Simulation summary

clean (111) surface of Cu$_{2}$O, F atom (bonded to C; one of 6 alike) of intact adsorbed hexafluoroacetylacetone (enol), coverage 0.81 per nm²; r²SCAN ΔSCF on r²SCAN+rVV10 geometries (remark: not checked against measurements; another termination may be more stable; the surface is metastable, as it has a lower form; includes a rearrangement of the slab; at best metastable, as a reacted form is lower); initial-state part of the F 1s shift (relative to F bonded to C in gaseous Hhfac, a mean over 6 such atoms) -0.24 eV
aminated monoclinic HfO2(001), with 3.8 bridging NH2 and 3.8 bridging OH per nm², F atom (in F2N; bonded to N; F-N 1.44 Å) of reacted NF3 (split into F2N (on N) and F (on Hf)), coverage 0.95 per nm²; r²SCAN ΔSCF on r²SCAN+rVV10 geometries (remark: not checked against measurements; the surface is metastable, as it has a lower form; other products may be lower); initial-state contribution to the F 1s core-level shift relative to F bonded to N in gas-phase NF$_{3}$ -1.53 eV